DFT results

| Crystal | Symmetry | System | Theory | Remark | Result |
|---|---|---|---|---|---|
| HCHO adsorbate on (021)-oriented C49 TiSi₂ terminated by its Si plane (lattice constants a < c < b) | - | - | detailed balance with unit sticking on rev-vdW-DF2 | this method missed its lab check on binding energies; the surface itself rearranges | lg(k_des/s⁻¹) at T = 200 °C -1.8; lg(k_des/s⁻¹) at T = 300 °C 1.5; lg(k_des/s⁻¹) at T = 400 °C 3.9 |
| one Co atom on free-standing graphene with a six-atom hole (one ring) whose 6 rim atoms are replaced by O | - | - | r²SCAN+rVV10 | this method missed its lab check | Eb at the lowest-energy site, relative to the free atom (positive = bound) 1.25 eV; ETS − E_free atom for penetration through the sheet -0.06 eV; relative energy of the deepest site (zero: Co atom in its bulk) 3.65 eV; energy of the penetration transition state referenced to bulk Co 4.84 eV; energy relative to an adatom on the pristine sheet at its deepest site -0.43 eV; saddle-point energy for permeation through the sheet, relative to an adatom on the pristine sheet 0.77 eV |
| fluorinated α-Al2O3(0001), with 10.2 F per nm² | - | reaction Al* + 3 F* + 2 HNMe2(g) → Al vacancy + AlF(NMe2)2(g) + 2 HF(g) at a top Al atom (originally bonded to 3 F and 3 O), in a rebuilt form of the surface, 1.37 nm² cell | HSE06-D3(BJ)//r²SCAN+rVV10 | r2SCAN+rVV10 missed its lab check on which materials etch; the starting site has a lower form; the surface has many rebuilt forms, and lower ones may exist | overall reaction energy per removed atom 6.42 eV |
| cubic Ge (germanium) | Fd3̄m, no. 227 | Ge interstitial at the 30° Shockley partial dislocation, Burgers vector 1/6⟨112⟩, line along ⟨110⟩, glide plane (111), core structure: glide set, with its core atoms paired along the line, one defect per 16.1 Å of line | r2SCAN | - | distance of the lowest-energy site from the dislocation core centre, charge state 0 0.6 Å; excess Voronoi volume, in the undecorated dislocation core, of the lowest-energy site for defect charge 0 2.2 % |
| Al2Ca | Fd-3m | off-center C on Al's site | PBEsol | not checked against measurements | ΔEf relative to the most stable C site (Al-rich limit set by E_f = 0 for a native defect) 1.75 eV; ΔEf relative to the most stable C site (Ca-rich limit set by E_f = 0 for a native defect) 0.75 eV; ΔEf relative to the most stable C site (midpoint chemical potentials) 1.25 eV |
| O dangling bond (single Si back-bond) near SiO₂ on Si(111), model no. 2 | - | 0.7 Å into the a-SiO₂ from interface 2 | HISS | one site in one model; shallow levels aren't counted | energetically favored charge state with EF at the VBM of silicon 0.00 e; equilibrium charge state at EF = EC in Si -1 e |
| six-coordinate site of α-AlF₃(011̄2) | - | ligand transfer F* + Si(CH3)4 → CH3* + SiF(CH3)3, which hands CH3 to a top Al atom (originally bonded to 6 F), periodic surface cell, 1.92 nm² in area | rev-vdW-DF2//r²SCAN+rVV10 | not checked against measurements; the product has a lower form | energy change of reaction, separated reactants to products after desorption 1.71 eV; desorption energy (E_des) of the gas-phase product 1.33 eV |
| MoClBr₂⁻ formation by electron attachment to gas-phase MoClBr₃ with loss of a neutral bromine atom | - | - | CCSD(T)//ωB97X-D3(BJ) | not checked against measurements; some of this molecule's thresholds have a large triples correction | thermochemical threshold Eth(0 K) 0.14 eV |
| clean Cu(110) surface after uptake of 5.6 Br atoms/nm² | - | reaction 1/2 Br2(g) → Br(surface), periodic surface cell, 0.72 nm² in area | RPBE//r²SCAN+rVV10 | r2SCAN+rVV10 missed its lab check | average reaction energy from zero to this coverage -1.62 eV; mean reaction energy between 2.8 nm⁻² and this coverage -1.61 eV |
| gaseous SbCl2(NHMe)⁺ | - | doublet, cation of: dichloro(methylamido)antimony | ωB97X-D3(BJ) | the ion is at best metastable | q_Hirshfeld(Sb) 0.68 e; Hirshfeld partial charge on each chlorine atom -0.06 e; Hirshfeld charge on the methylamido ligand 0.44 e; Hirshfeld spin population on the Sb atom 0.01; Hirshfeld spin population on each Cl atom 0.01; Hirshfeld spin population on the methylamido ligand 0.96 |
| ZnMe2 adsorbed on hydroxylated wurtzite ZnO(0001), with 5.6 bridging OH per nm² | - | intact molecule, surface coverage 0.92 nm^-2 | r²SCAN+rVV10 | the slab has an unscreened polarization field; at best metastable, as a reacted form is lower in r2SCAN+rVV10; a bond of the surface opens | Bader net charge on the adsorbed molecule or its fragments 0.05 e; adsorption-induced vacuum level shift 0.62 eV |
| amorphous Ga-Zn oxide (Ga:Zn = 1:5) | - | Ga atom (bonded to 4 O at 1.80 to 1.86 Å), defect-free, quenched sample 1 | LAK on r²SCAN geometries | such values missed their lab check; a learned potential made the glass | ⁷¹Ga quadrupolar coupling constant C_Q 17.9 MHz |